DFT results

Gd3KNa2S6 in C2/m; GGA-PBEsol; minimum optical phonon frequency ω_min at the Γ point (imaginary modes negative) 75.32 cm^-1
Fe6Co4MnNi in #12; GGA-PBEsol; DOS within ~0.4 eV of EF 0.979 states/eV per atom; spin polarization P close to the Fermi level -31.25 %; modulus of rigidity (Hill average) 90.79 GPa; E_Hill 237.5 GPa; maximum local spin moment 2.706 Bohr magnetons; Poisson's ratio (Voigt–Reuss–Hill average) 0.308
AgGeSeS2 in C2/m, +3% biaxial strain in the (001) plane; rVV10 (remark: without LO-TO splitting); highest optical phonon frequency at Γ 362 cm^-1
AcSBr in P4/nmm, +2.4% uniaxial strain along [001]; r²SCAN+SOC; strain-induced change in total energy 4.306 meV/atom; uniaxial stress (+ tensile, − compressive) 1.779 GPa
InGa5Te3Se3 in Cm, -1% uniaxial strain along [010]; r²SCAN+D3(BJ); cell length a 17.27 Å; lattice parameter b 3.927 Å; lattice parameter c 10.36 Å; density 5.276 g/cm3; avg. NN distance rNN 2.511 Å; minimum first-shell coordination distance d_min of In 2.606 Å
LiCrO2 (lithium chromium oxide) in #63; rigid-ion Morse (force field) (remark: doubtful); largest normal-mode wavenumber at the simulation cell's Brillouin-zone center 788.3 cm^-1
Hg3SSe2 in #9; GAM; average volume per atom 31.2 Å^3/atom
Al4N3P in #6; r²SCAN; mh* (harmonic average over directions) 0.395 m₀
TaW3 in P4/mmm; SOGGA; average volume per atom 16.0 Å^3/atom
MgCd3Te4 in P-4m2; GGA-PBEsol; theoretical bandgap 1.02 eV
AgPN2 in I-42d; r²SCAN; mh* (harmonic average over directions) 1.284 m₀
ordered Sn0.25Ge0.375Si0.375 in #6; PET-OMAD-S (machine-learned potential); Debye temperature ΘD from the average sound velocity 306.2 K
NaCaLuH6 in #174, under biaxial strain of -1% in the (0001) plane; r²SCAN; theoretical bandgap 3.58 eV
NaNbS3 in #148; DD-RSH-CAM; theoretical minimum direct energy gap 2.399 eV
Ni5AuSn2 in #38; MACE-MPA-0 (machine-learned potential); average volume per atom 13.9 Å^3/atom
Rb2TeO2F4 in #87, uniaxial [001] strain of -1.6%; r²SCAN; strain-induced change in total energy 0.216 meV/atom; uniaxial stress (+ tensile, − compressive) -0.219 GPa
Ge4SnTe5 in R-3m; PET-MAD-S 1.6 (machine-learned potential); modulus of rigidity (Hill average) 31.80 GPa; E_Hill 77.38 GPa; elastic modulus C11 86.42 GPa; elastic modulus C12 16.42 GPa; elastic modulus C13 33.35 GPa; elastic modulus C33 70.96 GPa
ZrNi4Sn in #216; LDA; formation enthalpy -0.45 eV atom⁻¹
YPdP in #216; r²SCAN (remark: without LO-TO splitting); highest optical phonon frequency at Γ 218 cm^-1
Ga3Al4Sb7 in #160; LDA; conduction-band effective mass 0.03 m₀
Zr3Ti3Ge2Sb in #189; vdW-DF3-opt2; average volume per atom 18.6 Å^3/atom
Rb2PdSeS in C2/m; r²SCAN; formation enthalpy -1.06 eV atom⁻¹
Cs2RbIr3S6 in #8; r²SCAN (remark: doubtful); conduction-band effective mass 0.49 m₀
BaGa2H6 in R3m; rVV10; minimum optical phonon frequency ω_min at the Γ point (imaginary modes negative) -324.9 cm^-1